Simulation summary

When cation-deficient wurtzite AlN with 2.08% of cation sites vacant to compensate Hf on 6.25% of cation sites ((0001) layer biaxially strained by -1%, one quasi-random Al₄₄Hf₃N₄₈ structure, one polar domain) is calculated with DFT (LDA) (remark: the same calculation in r2SCAN+rVV10 missed its lab check), the clamped-film piezoelectric coefficient d33,f along the film normal is 4.78 pm/V.

We ran HSE06 on r²SCAN geometries on an O atom (bonded to 2 In and 1 Ga; 3.65 Å from the defect) at interstitial H (charge -1; as a hydroxyl; nearest metals Ga at 2.5 Å, In at 2.6 Å, Ga at 2.7 Å, In at 2.7 Å and In at 3.5 Å) in amorphous InGaO_x (In/Ga = 1/2) (remark: such values missed their lab check; a learned potential made the glass; metals trap two of the electrons, and in HSE06 such forms are almost never as stable as charge +1; includes a lasting rearrangement of the glass) and found that its electric quadrupole coupling constant C_Q of the O-17 nucleus is 4.62 MHz.

When the Hᵢ-Si_Hf associate in ordered Hf₀.₅Zr₀.₅O₂ (space group Pc) (polar orthorhombic phase, Hf and Zr in alternate (001) planes, charge +1, atom: O with 1 H at 0.98 Å, 1 Si at 1.81 Å, 1 Zr at 2.58 Å and 1 Hf at 2.64 Å, 1.0 Å from the defect) is calculated with r²SCAN ΔSCF (remark: such values missed their lab check), the O 1s XPS chemical shift vs. the equivalent site in the defect-free crystal is 2.10 eV, the O 1s BE shift referenced to the mean over O sites in the pristine host is 1.88 eV, the O 1s initial-state CLS vs. the equivalent site in defect-free bulk is 1.35 eV and the ΔE_B(O 1s) due to final-state effects (vs. the same site in the pristine host) is 0.75 eV.

We ran r²SCAN + T-matrix and Boltzmann transport on Na on Ga's site in ZnInGaO4 (space group R3m) (ordered model, charge -2, no free-carrier scattering, 1e20 defects/cm³, averaged over directions) (remark: this method missed its lab check on dopants that give free carriers; the defect's scattering is probably a little low; the real, disordered material conducts heat much less well; probably a little high, from the phonon mesh) and found that its relative reduction in κ_ph (300 K) is 14 % and its 1/κ_defective − 1/κ_pristine at 300 K is 6.7 m K/kW.